Simulation summary

Compound & Symmetry & Case & Method & Result \\
\hline
AgHf$_2$ & #139 & - & LDA & density of states within about 0.2 eV of the Fermi level 0.411 states/eV per atom; mean Fermi velocity 4.998 10⁵ m/s \\
GeNi$_4$Pt$_4$Si$_7$ & #6 & (001) in-plane biaxial strain of -3.6%, no out-of-plane cell relaxation & PBEsol & density of states within about 0.4 eV of the Fermi level 0.291 states/eV per atom; energy relative to the unstrained cell 53.60 meV/atom; mean in-plane stress, positive in tension -19.17 GPa \\
Co$_{10}$CuNi & #156 & (0001) plane strained biaxially by -1.6% & MACE-MPA-0 (machine-learned potential) & volume 10.7 Å³/atom \\
Br$_6$CuFeK$_2$ & #123 & - & PBEsol & density of states within about 0.2 eV of the Fermi level 0.591 states/eV per atom; spin polarisation near the Fermi level -51.57 %; largest spin moment on one atom 3.579 μB \\
ScI2 & Fm-3m & - & PBEsol & formation energy -0.99 eV/atom \\
As$_3$Ga$_3$N$_4$Sb$_2$ & #156 & under 3 GPa pressure & r²SCAN+rVV10 & lattice constant a 3.117 Å; lattice constant c 23.11 Å; density 6.263 g/cm³; mean distance to the nearest neighbour 2.149 Å; longest distance from Sb to its first shell of neighbours 3.319 Å; change in volume -5.420 % \\
Sc2GaPAs2 & P-6m2 & - & r2SCAN & density of states within about 0.2 eV of the Fermi level 0.292 states/eV per atom \\
hexagonal Cl$_3$CsMg & #194 & (0001) plane strained biaxially by +1% & PET-MAD-S 1.6+D3(BJ) (machine-learned potential) & energy relative to the unstrained cell 0.748 meV/atom; mean in-plane stress, positive in tension 0.417 GPa \\